Simulation summary

DFT-HSE06 gives tetragonal AgTlI₂ (I4/mcm) (pressure: 1 GPa) a ΔV/V0 of -5.006 %.

DFT-r2SCAN predicts that orthorhombic BaTl₂ (Imma) (remark: without LO-TO splitting) has a highest-frequency Γ mode without LO–TO splitting of 99 cm^-1.

DFT-r2SCAN predicts that MgZr3N (Pm-3m) has a K0 of 133 GPa.

DFT-PBEsol gives hexagonal Cs₄Rb₂PAs (P-6m2) a density of states N(E) averaged over approximately EF ± 0.2 eV of 0.329 states/eV per atom.

DFT-r2SCAN predicts that monoclinic Ca₂AuCu₃ (Cm) has a mean first-shell distance ⟨R⟩ for the Cu site of 2.746 Å.

MS-PBEl gives hexagonal Mg₂AgAl (P6₃/mmc) (remark: doubtful: it includes the strain energy of another functional's geometry) an enthalpy of formation of -0.13 eV per atom.

BLYP predicts that cubic MgZrIrAl (F-43m) has a mean atomic volume of 17.5 Å³/atom.

DFT-HSE06 gives tetragonal MgZr₃ (I4/mmm) (biaxial ε∥ = +1.5%, (001) plane) a strain energy Es of 4.591 meV per atom and a half-trace of the in-plane stress tensor (compression negative) of 2.128 GPa.